{"formula": "monoclinic ZrO₂", "case": "N–C defect pair (N_O–C_O), charge +2, spin 1/2, on the O site with 3 Zr at a mean 2.09 Å and the O site with 3 Zr at a mean 2.09 Å, about C1 symmetry, nucleus: Zr with 5 O at 2.06 to 2.18 Å, 1 N at 2.28 Å and 1 C at 2.29 Å, 2.29 Å from the atom with the most spin", "xc": "r²SCAN on HSE06 geometries", "remark": "hardly checked against measurements for such a metal; much of the isotropic part may be the PAW potential's error; the isotropic part is numerically unsure by about 3 MHz; the orbital term is left out, and may be large; the isotropic part lacks core polarization; in a test radical the isotropic part was over 25% off the all-electron value", "⁹¹Zr Fermi contact term A_iso [MHz]": 16.7}